Simulation summary

formula	space group	system	theory	remark	result
Hf2Cu2Ga (101) surface	P4/mbm, no. 127	13.2-Å-thick slab	r2SCAN+SOC	-	electronic DOS in a window of about ±0.2 eV centered on the Fermi energy 0.613 states/eV per atom
IrBi2	C2/m, no. 12	-	r2SCAN	-	electronic DOS in a window of about ±0.2 eV centered on the Fermi energy 0.442 states/eV per atom; Hill shear modulus 14.68 GPa; aggregate Young's modulus Y (VRH) 39.08 GPa; Poisson's ratio νH in the Hill approximation 0.331; isotropic aggregate VP 2.142 km/s; transverse acoustic velocity vT in polycrystalline form 1.076 km/s
SrPd2InSi (100) surface	P4/nmm, no. 129	8.7-Å-thick slab	r2SCAN	-	electronic DOS in a window of about ±0.2 eV centered on the Fermi energy 0.642 states/eV per atom
MgGa2Al2	I4/mmm	(100) surface, 6.2 Å film	r2SCAN+SOC	-	electronic DOS in a window of about ±0.2 eV centered on the Fermi energy 0.340 states/eV per atom
MnP-type ZrTe (110) surface	-	6.7-Å-thick slab	PBEsol	doubtful: the cells may differ in a second way, such as a distortion that only some of them made, so their differences needn't come from the stated change	electronic DOS in a window of about ±0.2 eV centered on the Fermi energy 0.716 states/eV per atom
Ir2Rh (100) surface	I4/mmm, no. 139	5.4-Å-thick slab	EV93	-	electronic DOS in a window of about ±0.2 eV centered on the Fermi energy 1.863 states/eV per atom
Cu2VS4	P-42m	sheet, 2 layers	optB86b-vdW	-	electronic DOS in a window of about ±0.2 eV centered on the Fermi energy 0.817 states/eV per atom
FePd2Zn (110) surface	P4/mmm, no. 123	5.9-Å-thick slab	r2SCAN	-	electronic DOS in a window of about ±0.2 eV centered on the Fermi energy 0.530 states/eV per atom; spin polarisation near the Fermi level -58.51 %; maximum local spin moment 3.394 Bohr magnetons
HgBiAs (11-20) surface	P3m1, no. 156	6.1-Å-thick slab	PBEsol	-	electronic DOS in a window of about ±0.2 eV centered on the Fermi energy 0.051 states/eV per atom
Ta3V2C5	C2/m	(100) surface, 17.7 Å film	SOGGA	-	electronic DOS in a window of about ±0.2 eV centered on the Fermi energy 0.360 states/eV per atom
VNbO4 (001) surface	C2/m, no. 12	18.7-Å-thick slab	PBEsol	-	electronic DOS in a window of about ±0.2 eV centered on the Fermi energy 0.569 states/eV per atom; spin polarisation near the Fermi level 94.17 %; maximum local spin moment 1.435 Bohr magnetons
Ta5Mo4 (101) surface	I4/mmm, no. 139	12.1-Å-thick slab	HSE06	-	electronic DOS in a window of about ±0.2 eV centered on the Fermi energy 0.631 states/eV per atom